DFT results

ZrCl4 on a-Si3N4 with 4.3 NH2 and 4.3 NH per nm², 0.86 intact molecules per nm² | ωB97M-V//r2SCAN+rVV10 (remark: not checked against measurements; one small patch, and a learned potential made the glass; the surface is metastable, as it has a lower form) | adsorption energy (negative if bound) -2.28 eV
CF adsorbed on TiN(111) terminated by a NH monolayer that continues the N sublattice, 1.08 intact molecules per nm² | RPBE (remark: not checked against measurements; an idealized termination; at best metastable, as a reacted form is lower in r2SCAN+rVV10; a bond of the surface opens) | adsorption energy (negative if bound) -2.41 eV
NH2 adsorbed on Si0.5Ge0.5(100), with OH on each dimer's Si and H on its Ge, on alternate sides of the row, coverage 0.82 per nm², intact | HSE06-D3//r2SCAN+rVV10 (remark: not checked against measurements; one random arrangement of the alloy; at best metastable, as a reacted form is lower in r2SCAN+rVV10; a bond of the surface opens) | adsorption energy (negative if bound) -2.14 eV
AlMe2Cl adsorbed on hydroxylated monoclinic HfO2(-111), with 2.3 terminal OH and 2.3 bridging OH per nm², 0.76 intact molecules per nm² | RPA@PBEsol//r2SCAN+rVV10 (remark: not checked against measurements; counts from the monomer, though the vapour can be largely dimers) | adsorption energy (negative if bound) -2.19 eV
HCl adsorbed on the amorphous SiO2 surface carrying 4.1 OH per square nanometre, 0.69 intact molecules per nm² | rev-vdW-DF2//r2SCAN+rVV10 (remark: the same calculation in r2SCAN+rVV10 missed its lab check; one small patch, and a learned potential made the glass; the surface is metastable, as it has a lower form) | adsorption energy (negative if bound) -0.47 eV
HiPr-amd adsorbed on Al/Co-terminated CoAl(110), HiPr-amd: N,N'-diisopropylacetamidine | optB88-vdW//rev-vdW-DF2 (remark: the same calculation in rev-vdW-DF2 missed its lab check; the program warned about an electronic state) | adsorption energy (negative if bound) -1.66 eV | formation energy (against CH4(g), NH3(g) and H2(g)) 4.97 eV
EtOH adsorbed on Si(111), with one H on each top Si atom, 0.87 intact molecules per nm² | CCSD(T)-corrected RPA+rSE//r2SCAN+rVV10 (remark: not checked against measurements) | adsorption energy (negative if bound) -0.20 eV
Ru(EtCp)2 adsorbed on Ge(100)-(2×1), with one H on each dimer atom, 0.78 intact molecules per nm² | r2SCAN+rVV10 (remark: not checked against measurements) | adsorption energy (negative if bound) -0.64 eV
acetylacetonate species Ir(C2H4)2(acac) adsorbed on the (211) face of iridium, acac: acetylacetonate | optB88-vdW//rev-vdW-DF2 (remark: the same calculation in rev-vdW-DF2 missed its lab check) | adsorption energy (negative if bound) -3.10 eV | formation energy (against Ir(s), CH4(g), H2O(g) and H2(g)) 7.15 eV
SiMe3F adsorbed on Ru(0001), with a quarter layer of O in hcp hollows (2×2), 0.99 intact molecules per nm² | r2SCAN+rVV10 (remark: not checked against measurements) | adsorption energy (negative if bound) -0.87 eV
pyridine adsorbed on fluorinated rutile TiO2(110), with 5.2 terminal F and 5.2 bridging F per nm², 0.87 intact molecules per nm² | HSE06-D3//r2SCAN+rVV10 (remark: not checked against measurements; depends on the slab's thickness; the surface is metastable, as it has a lower form) | adsorption energy (negative if bound) -0.72 eV
CF2 adsorbed on single-layer WS2 without a substrate, 0.72 intact molecules per nm² | rev-vdW-DF2//r2SCAN+rVV10 (remark: not checked against measurements) | adsorption energy (negative if bound) -0.16 eV